Calculations on the (010) face of monoclinic Mo3Zr2Si4 [P21/c, #14] (10.1 Å thick film) with DFT (r2SCAN) yield an electronic density of states near the Fermi level (within about 0.2 eV) of 0.535 states/eV per atom.

Calculations on the (110) face of tetragonal CuPdHf [I4mm, #107] (11.9 Å thick film) with BLYP yield an electronic density of states near the Fermi level (within about 0.2 eV) of 0.566 states/eV per atom.

Calculations on the (110) surface of HfZr2Ti2N5 [I4mm] (8.9 Å film) with hybrid DFT (HSE06) yield an electronic density of states near the Fermi level (within about 0.2 eV) of 0.306 states/eV per atom.

Calculations on the (10-11) surface of Cu [R-3m] (10.8 Å film) with rev-vdW-DF2 yield an electronic density of states near the Fermi level (within about 0.2 eV) of 0.308 states/eV per atom.

With DFT (r2SCAN), we obtain for Fe5Pt4Pd [P4/mmm] an electronic density of states near the Fermi level (within about 0.2 eV) of 0.609 states/eV per atom, a spin polarisation near the Fermi level of -57.09 % and a max. atomic spin moment ms of 3.288 Bohr magnetons.

With BLYP, we obtain for the (110) face of tetragonal PdMnNb2 [P4/mmm, #123] (6.1 Å thick film) (remark: doubtful) an electronic density of states near the Fermi level (within about 0.2 eV) of 0.606 states/eV per atom.

Calculations on a film with its surfaces parallel to the (100) planes of Al3ZnBa (t ≈ 13 Å, outermost Zn atoms replaced with Mg) with DFT (r2SCAN) yield an electronic density of states near the Fermi level (within about 0.2 eV) of 0.400 states/eV per atom.

Calculations on the (10-10) face of hexagonal GaHf6P2 [P-62m, #189] (6.2 Å thick film) with SOGGA yield an electronic density of states near the Fermi level (within about 0.2 eV) of 1.371 states/eV per atom.

Calculations on a (110) film of TiRu2Ni3Al4 (about 8 Å thick, with Pt for the outermost Al) with HSE12s yield an electronic density of states near the Fermi level (within about 0.2 eV) of 0.481 states/eV per atom.

With DFT (r2SCAN), we obtain for the (100) face of orthorhombic Au2InSb [Pmmn, #59] (8.7 Å thick film) an electronic density of states near the Fermi level (within about 0.2 eV) of 0.308 states/eV per atom.

Calculations on a film with its surfaces parallel to the (110) planes of AlMoTi2 (t ≈ 14 Å, outermost Ti atoms replaced with W) with DFT (r2SCAN) yield an electronic density of states near the Fermi level (within about 0.2 eV) of 0.633 states/eV per atom.

Calculations on the (010) surface of RhZn2Ga [P21/m] (6.2 Å film) with DFT (PBEsol) yield an electronic density of states near the Fermi level (within about 0.2 eV) of 0.523 states/eV per atom.

Calculations on the (100) face of tetragonal CuYBC [P4/nmm, #129] (5.3 Å thick film) with hybrid DFT (HSE06) yield an electronic density of states near the Fermi level (within about 0.2 eV) of 0.104 states/eV per atom.

Calculations on the (010) face of triclinic Nb3TaTi2 [P-1, #2] (5.3 Å thick film) with DFT (r2SCAN) yield an electronic density of states near the Fermi level (within about 0.2 eV) of 1.639 states/eV per atom.

With hybrid DFT (HSE06), we obtain for a film with its surfaces parallel to the (100) planes of PdRhBaSb2 (around 9 Å in thickness, indices relative to the ordered structure's axes, outermost Rh exchanged for Co) an electronic density of states near the Fermi level (within about 0.2 eV) of 0.373 states/eV per atom, a spin polarisation near the Fermi level of 8.33 % and a max. atomic spin moment ms of 1.879 Bohr magnetons.

Calculations on a film with its surfaces parallel to the (110) planes of AuLa2Ge (around 10 Å in thickness, indices relative to the ordered structure's axes, outermost La exchanged for Lu) with HSEsol yield an electronic density of states near the Fermi level (within about 0.2 eV) of 0.676 states/eV per atom.